First-principles data

Q: What does RPBE on rescaled r2SCAN geometries give for interstitial N paired with W substituting for Cu in Cu (Fm-3m) (supercell with 108 lattice sites) (remark: not checked against measurements; only an order of magnitude, with no vibrational entropy)?
A: The log10 of the equilibrium association constant K = [XY]/([X][Y]) in dilute solution at 100 °C (pair and free-solute concentrations per host atom) is 19.9 and the log10 of the equilibrium association constant K = [XY]/([X][Y]) in dilute solution at 400 °C (pair and free-solute concentrations per host atom) is 11.4.